| Crystal | Symmetry | Method | Result |
|---|---|---|---|
| ThCeCa2N4 | P2/m | DFT (r2SCAN) | effective electron mass in the b direction 5.2 mₑ; me* at 3° from a 12 mₑ; electron effective mass in a direction tilted 3 degrees from the perpendicular to the ab plane 17 mₑ |
| C9H7BrCuN3O2 | P-1 | r2SCAN+rVV10 | energy above the convex hull 228 meV atom⁻¹; E_coh 5.05 eV per atom; density 2.36 g/cm^3 |
| SnPt2LaSi | P4/nmm | DFT (r2SCAN) | ρλ along the worst axis 23.3 ×10⁻¹⁶ Ω m² |
| InNb12Sb3 | Pmmm | DFT (r2SCAN) | real part of the dielectric function at 633 nm 2.6; ε2 at 633 nm 27 |
| VRh4Zn2Ge | P4/mmm | DFT (r2SCAN) | mean atomic volume 13.4 A^3/atom |
| AlAu4Mn2Mg | P4/mmm | DFT (r2SCAN) | manganese 3d occupation number per atom 5.5; centre of gravity of the occupied Mn 3d states with respect to the Fermi energy -3.49 eV; gold 5d occupation number per atom 9.7; centre of gravity of the occupied Au 5d states with respect to the Fermi energy -5.32 eV; aluminum 3p occupation number per atom 2.8; centre of gravity of the occupied Al 3p states with respect to the Fermi energy -4.21 eV |
| In2Ba3As4 | C2/c | r2SCAN+rVV10 | average Bader volume per Ba atom 29.3 Å3; average Bader volume per In atom 23.1 Å3; average Bader volume per As atom 38.6 Å3 |
| NpSrCs2O6 | Fm-3m | DFT (r2SCAN) | ε″ (interband, 0.5 eV) 4.4; ε″ (interband, 0.75 eV) 0.40; ε″ (interband, 1 eV) 0.00; ε″ (interband, 1.25 eV) 0.00; ε″ (interband, 1.5 eV) 0.09; ε″ (interband, 2 eV) 0.43 |